First-principles data

We ran DFT-LDA on Cs2HfF6 [Fm-3m, #225] and found that its lowest optical phonon at the zone centre (negative if imaginary) is 66.53 cm⁻¹. When Ba2ScO3F [P4/nmm, #129] (-1.6% axial strain in the [001] direction) is calculated with r2SCAN meta-GGA, the lowest optical phonon at the zone centre (negative if imaginary) is 44.51 cm⁻¹. We ran DFT (PBEsol) on InAl2P2N [P3m1] and found that its lowest optical phonon at the zone centre (negative if imaginary) is 71.05 cm⁻¹. We ran DFT (PBEsol) on Nb2C [P-3m1, #164] (-1.2% axial strain in the [0001] direction) and found that its lowest optical phonon at the zone centre (negative if imaginary) is 156.7 cm⁻¹. When Y2AuCu3 [P4mm, #99] is calculated with PET-OMat-S (machine-learned potential), the lowest optical phonon at the zone centre (negative if imaginary) is 46.19 cm⁻¹. When MgCdCu2O4 [R3m, #160] is calculated with SevenNet-l3i5 (machine-learned potential), the lowest optical phonon at the zone centre (negative if imaginary) is 33.98 cm⁻¹. We ran N12 on HfPdZn2 [P4/mmm, #123] and found that its lowest optical phonon at the zone centre (negative if imaginary) is 83.90 cm⁻¹. We ran SevenNet-l3i5+D3(BJ) (machine-learned potential) on SiCl4 [I-42m, #121] and found that its lowest optical phonon at the zone centre (negative if imaginary) is 51.34 cm⁻¹.